First-principles data

[r²SCAN ΔSCF on r²SCAN+rVV10 geometries] β-Si3N4 (0001) facet functionalized with NH2 at 6.0/nm² and NH at 6.0/nm², N atom (in a molecule with no bond to the surface; bonded to N and C) of intact adsorbed benzotriazole, surface coverage 0.67 nm⁻² (remark: its lab check passed, but had no case like this; less sure, as electrons probably drifted into a level that the hole pulls down): binding energy Eb of the nitrogen 1s level with respect to the vacuum level of the surface without adsorbates (calibrated to one measured line) = 403.50 eV, ΔBE(N 1s) vs. the substrate peak = 3.08 eV, final-state term of ΔEB(N 1s) relative to the substrate peak = 0.71 eV